Ca3Al2O6 (R3c)
functional: HSE06
formation energy: -3.1 eV/atom
measured: Ca3Al2O6 (Pa-3): formation enthalpy = -3561 kJ/mol (298 K)